Hf2SSeTe2 in Pm, monoclinic / BEEF-vdW / density of states within about 0.2 eV of the Fermi level: 0.156 states/eV per atom